DFT results

r2SCAN meta-GGA gives H interstitial in amorphous In-Ga-Zn-O (In:Ga:Zn = 2:2:1) (charge -1, as a hydroxyl whose O is bonded to Ga at 2.00 Å, In at 2.23 Å, In at 2.59 Å, with the next O 2.36 Å from H) (remark: a learned potential made the glass; this method's wavenumbers just missed their lab check) a calculated harmonic O-H stretch frequency of 3678 cm-1, an interatomic distance of the O–H bond of 0.969 Å and a QB(H) of 0.59 e.
r2SCAN meta-GGA predicts that H_i in a-InGaZnO4 (quench rate 3 K/ps) (charge -1, as a hydroxyl whose O is bonded to In at 2.17 Å, In at 2.18 Å, In at 2.37 Å, with the next O 1.76 Å from H) (remark: a learned potential made the glass; this method's wavenumbers just missed their lab check) has a calculated harmonic O-H stretch frequency of 3193 cm-1, an interatomic distance of the O–H bond of 0.990 Å and a QB(H) of 0.60 e.
r2SCAN meta-GGA predicts that hydrogen interstitial defect in a-Ga-Zn-O, Ga/Zn = 1/2 (charge +1, as a hydroxyl whose O is bonded to Ga at 1.85 Å, Zn at 1.87 Å, with the next O 1.78 Å from H) (remark: a learned potential made the glass; this method's wavenumbers just missed their lab check) has a calculated harmonic O-H stretch frequency of 3280 cm-1, an interatomic distance of the O–H bond of 0.987 Å and a QB(H) of 0.64 e.
r2SCAN meta-GGA predicts that H interstitial in amorphous In-Ga-Zn-O (In:Ga:Zn = 4:2:3) (charge -1, as a hydroxyl whose O is bonded to Ga at 1.84 Å, Zn at 1.93 Å, with the next O 1.45 Å from H) (remark: a learned potential made the glass; this method's wavenumbers just missed their lab check) has a calculated harmonic O-H stretch frequency of 2311 cm-1, an interatomic distance of the O–H bond of 1.039 Å and a QB(H) of 0.62 e.
r2SCAN meta-GGA gives hydrogen interstitial defect in a-In-Ga-O, In/Ga = 3/1 (charge -1, as a hydroxyl whose O is bonded to In at 2.16 Å, In at 2.24 Å, with the next O 2.4 Å from H) (remark: a learned potential made the glass; this method's wavenumbers just missed their lab check) a calculated harmonic O-H stretch frequency of 3618 cm-1, an interatomic distance of the O–H bond of 0.973 Å and a QB(H) of 0.57 e.
r2SCAN meta-GGA predicts that interstitial H in amorphous In-Ga oxide (In:Ga = 1:2) (charge +1, as a hydroxyl whose O is bonded to Ga at 1.90 Å, Ga at 1.94 Å, with the next O 2.14 Å from H) (remark: a learned potential made the glass; this method's wavenumbers just missed their lab check) has a calculated harmonic O-H stretch frequency of 3496 cm-1, an interatomic distance of the O–H bond of 0.979 Å and a QB(H) of 0.62 e.
r2SCAN meta-GGA gives interstitial H in amorphous In-Zn oxide (In:Zn = 2:1) (charge +1, as a hydroxyl whose O is bonded to In at 2.19 Å, In at 2.23 Å, In at 2.23 Å, with the next O 1.75 Å from H) (remark: a learned potential made the glass; this method's wavenumbers just missed their lab check) a calculated harmonic O-H stretch frequency of 3274 cm-1, an interatomic distance of the O–H bond of 0.986 Å and a QB(H) of 0.60 e.
r2SCAN meta-GGA predicts that hydrogen interstitial defect in a-In-Ga-O, In/Ga = 2/1 (charge -1, as a hydroxyl whose O is bonded to In at 2.18 Å, In at 2.19 Å, In at 2.25 Å, with the next O 1.44 Å from H) (remark: a learned potential made the glass; this method's wavenumbers just missed their lab check) has a calculated harmonic O-H stretch frequency of 2578 cm-1, an interatomic distance of the O–H bond of 1.021 Å and a QB(H) of 0.64 e.
r2SCAN meta-GGA predicts that hydrogen interstitial defect in a-Ga-Zn-O, Ga/Zn = 1/5 (charge -1, as a hydroxyl whose O is bonded to Zn at 2.04 Å, Zn at 2.12 Å, Zn at 2.34 Å, with the next O 1.65 Å from H) (remark: a learned potential made the glass; this method's wavenumbers just missed their lab check) has a calculated harmonic O-H stretch frequency of 3099 cm-1, an interatomic distance of the O–H bond of 0.995 Å and a QB(H) of 0.60 e.
r2SCAN meta-GGA gives interstitial H in amorphous Ga-Zn oxide (Ga:Zn = 1:1) (charge +1, as a hydroxyl whose O is bonded to Ga at 1.87 Å, Zn at 2.00 Å, with the next O 2.5 Å from H) (remark: a learned potential made the glass; this method's wavenumbers just missed their lab check) a calculated harmonic O-H stretch frequency of 3750 cm-1, an interatomic distance of the O–H bond of 0.966 Å and a QB(H) of 0.60 e.
r2SCAN meta-GGA predicts that H interstitial in amorphous In-Ga-Zn-O (In:Ga:Zn = 4:1:1) (charge -1, as a hydroxyl whose O is bonded to In at 2.10 Å, In at 2.13 Å, with the next O 1.56 Å from H) (remark: a learned potential made the glass; this method's wavenumbers just missed their lab check) has a calculated harmonic O-H stretch frequency of 2728 cm-1, an interatomic distance of the O–H bond of 1.014 Å and a QB(H) of 0.61 e.
r2SCAN meta-GGA gives hydrogen interstitial defect in a-In-Zn-O, In/Zn = 1/2 (charge +1, as a hydroxyl whose O is bonded to In at 2.09 Å, In at 2.17 Å, with the next O 1.8 Å from H) (remark: a learned potential made the glass; this method's wavenumbers just missed their lab check) a calculated harmonic O-H stretch frequency of 3395 cm-1, an interatomic distance of the O–H bond of 0.980 Å and a QB(H) of 0.61 e.
r2SCAN meta-GGA gives H interstitial in amorphous In-Ga-Zn-O (In:Ga:Zn = 1:1:2) (charge +1, as a hydroxyl whose O is bonded to Zn at 1.99 Å, In at 2.27 Å, In at 2.36 Å, with the next O 2.5 Å from H) (remark: a learned potential made the glass; this method's wavenumbers just missed their lab check) a calculated harmonic O-H stretch frequency of 3722 cm-1, an interatomic distance of the O–H bond of 0.967 Å and a QB(H) of 0.56 e.
r2SCAN meta-GGA gives H interstitial in amorphous In-Ga-Zn-O (In:Ga:Zn = 10:1:1) (charge +1, as a hydroxyl whose O is bonded to In at 2.11 Å, In at 2.13 Å, with the next O 2.21 Å from H) (remark: a learned potential made the glass; this method's wavenumbers just missed their lab check) a calculated harmonic O-H stretch frequency of 3594 cm-1, an interatomic distance of the O–H bond of 0.973 Å and a QB(H) of 0.59 e.
r2SCAN meta-GGA gives H interstitial in amorphous In-Ga-Zn-O (In:Ga:Zn = 3:2:1) (charge -1, as a hydroxyl whose O is bonded to Ga at 1.90 Å, Zn at 1.95 Å, In at 2.65 Å, with the next O 1.54 Å from H) (remark: a learned potential made the glass; this method's wavenumbers just missed their lab check) a calculated harmonic O-H stretch frequency of 2919 cm-1, an interatomic distance of the O–H bond of 1.002 Å and a QB(H) of 0.62 e.
r2SCAN meta-GGA gives H interstitial in amorphous In-Ga-Zn-O (In:Ga:Zn = 2:1:1) (charge -1, as a hydroxyl whose O is bonded to Zn at 2.07 Å, Zn at 2.07 Å, In at 2.45 Å, with the next O 2.05 Å from H) (remark: a learned potential made the glass; this method's wavenumbers just missed their lab check) a calculated harmonic O-H stretch frequency of 3626 cm-1, an interatomic distance of the O–H bond of 0.971 Å and a QB(H) of 0.58 e.